Within harmonic transition-state theory on optB88-vdW//rev-vdW-DF2, dissociation of adsorbed cyclo[C(O)CCHCHCHCH] into cyclo[CCCHCHCHCH]* and O* on Ir(100) (remark: the same calculation in rev-vdW-DF2 missed its lab check on barriers) is found to have a log10(k_1/s⁻¹), forward step, T = 200 °C of 1.9, a log10(k_1/s⁻¹), forward step, T = 300 °C of 4.1, a log10(k_1/s⁻¹), forward step, T = 400 °C of 5.6 and a log10 of the reverse reaction rate per site in s⁻¹ at unit coverages and 300 °C of -1.3. Within PBEsol, the band of the W-O stretch of O bonded to Mo and W (mixed with the Mo-O stretch of O bonded to Mo and W; one mode per cell) at the reacting site before the step MoO2Cl* → MoO2* + Cl* (earlier: MoO2Cl2 dissociates at its bond to Cl) on clean W(110) (1.1 nm² cell) (remark: such values missed their lab check in r2SCAN+rVV10; other bonds also changed, which the equation doesn't show) is found to have a ν̃_harm of 484 cm⁻¹.